Task: estimate the DFT-PBEsol result for the band of the skeletal bend at CH bonded to two C, Pt and Ru (the lower in wavenumber of 2 such; one mode per cell) at the reacting site after the step Pt(MeCp)Me3 → C9H15Pt* + H* (Pt(MeCp)Me3 dissociates at a C-H bond of the ring's methyl) on pristine Ru(0001) slab (1.0 nm² supercell) (remark: not checked against measurements; the product may have lower forms).
Answer: infrared intensity (per cell, field normal to the surface) 0.0 km/mol

Q: What does PBEsol ΔSCF on HSE06 geometries give for an Al atom (bonded to 4 O at 1.80 to 1.88 Å; 1.9 Å from the defect's centre; 4.1 Å into the amorphous Al2O3 from the interface) at an O vacancy (charge +1; spin moment 1 μB; 4.4 Å into the amorphous Al2O3 from the interface) in a stack of amorphous Al2O3 on (-201) β-Ga2O3 (remark: atoms' shifts narrowly missed their lab check; one small model of the interface; the glass has partly ordered; the frozen core made Al's shifts 12% off in test molecules)?
A: The initial-state part of the Al 2p shift (relative to the same atom without the defect) is 0.92 eV and the final-state (screening) part of the Al 2p shift (relative to the same atom without the defect) is -0.54 eV.

Q: What does optB88-vdW//rev-vdW-DF2 give for the dissociation of adsorbed CH3C(C)OH into adsorbed CH2C(C)OH and H on Ir(100) (remark: the same calculation in rev-vdW-DF2 missed its lab check)?
A: The activation barrier from the adsorbed reactant is 1.06 eV.

Task: estimate the r2SCAN-D4//ωB97X-D3(BJ) result for the gas-phase dissociation PdF(acac) → Pd(acac) + F (acac: acetylacetonato) (remark: not checked against measurements).
Answer: bond dissociation energy at 0 K 3.83 eV

Task: estimate the DFT-r2SCAN result for a Ga atom (bonded to 5 O; 3.53 Å from the defect) at an O vacancy with one H 3.5 Å away (charge -1; as H on metal; the missing O was bonded to 1 Ga and 3 Zn; the metals nearest to the vacant site are Zn at 1.5 Å, Ga at 1.7 Å, Zn at 2.0 Å, In at 3.3 Å and Ga at 3.5 Å) in amorphous In-Ga-Zn-O (In:Ga:Zn = 3:2:1) (remark: such values missed their lab check; a learned potential made the glass; metals trap two of the electrons, and in HSE06 such forms are almost never as stable as charge +1).
Answer: quadrupole coupling C_Q of ⁷¹Ga -6.4 MHz and field-gradient asymmetry η 0.27

Task: estimate the r2SCAN+rVV10 result for a single Co adatom on Ta(110) with Ge in a quarter of its top layer (remark: not checked against measurements; the adatom is metastable, as it's lower once it enters or rearranges the surface; it may sink or react before it hops; probably depends on the cell's size; the clean slab's structure differs between functionals; the added element's arrangement is assumed).
Answer: hopping diffusion barrier in the easiest direction 0.977 eV

Task: estimate the PBE0-D3(BJ)/SMD//B3LYP-D4 result for the aqueous-phase oxidation of SiH2(SiH3)-SiH3 (a model cluster for silicon) by HO2⁻ at the Si-Si bond (multistep oxidation in 1 M etchant with 2 extra explicit solvent waters) (remark: this method missed its lab check; the change with temperature is unreliable).
Answer: log10 of the Eyring rate per bond in s⁻¹ (80 °C, 1 mol/L of etchant) 3.9

Q: What does LAK on r2SCAN geometries give for a Ga atom (bonded to 4 O at 1.81 to 1.87 Å) (the higher in coupling of 2 such) in amorphous In-Ga-Zn-O (In:Ga:Zn = 1:4:1) (quenched structure 5, no defects) (remark: such values missed their lab check; a learned potential made the glass)?
A: The quadrupole coupling C_Q of ⁷¹Ga is 11.3 MHz.

Task: estimate the DD-r2SCAN + one-dimensional multiphonon theory with HSE06 coupling result for Sc on Si's site next to interstitial C in 4H-SiC in P63mc (on the quasi-cubic site of Si, net spin 1 μB at charge 0 and 0 μB at charge -1, in a metastable form at charge -1) (remark: such values missed their lab check badly, and real capture can be far faster).
Answer: direct multiphonon capture cross-section at 300 K (electron capture at charge 0) 9.8e-17 cm²

Task: estimate the r2SCAN+rVV10 result for the reaction Sn* + 4 F* + 3 Ga(NMe2)3(g) → Sn vacancy + SnF(NMe2)3(g) + 3 GaF(NMe2)2(g) at a top Sn atom (originally bonded to 5 O and 1 F) on fluorinated rutile SnO2(110) (9.3 F/nm²) (surface unit cell of 1.29 nm²) (remark: this method missed its lab check on which materials etch; sensitive to the slab's thickness).
Answer: overall reaction energy per atom removed 5.32 eV

Q: What does ωB97M-V//r2SCAN+rVV10 give for the reaction Zr* + 4 F* + 2 Htfac(g) → Zr vacancy + ZrF2(tfac)2(g) + 2 HF(g) (tfac = trifluoroacetylacetonate) at a top Zr atom (originally bonded to 6 F) on β-ZrF4 (100) surface (surface unit cell of 1.54 nm²) (remark: r2SCAN+rVV10 missed its lab check on which materials etch)?
A: The overall reaction energy per atom removed is 2.92 eV.

Task: estimate the r2SCAN+rVV10 result for the reaction Si-H + HCl → Si-Cl + H2 of one molecule with one Si-H bond in amorphous hydrogenated silicon with 10 at.% hydrogen content (simulated as H12Si108) (minimum over the sampled bonds of this type) (remark: this method missed its lab check on reaction energies; a learned potential made the glass; some cells of the glass have a lower form).
Answer: reaction energy (from the free gas and the empty glass, with the by-product removed to the gas, negative if favourable) -0.92 eV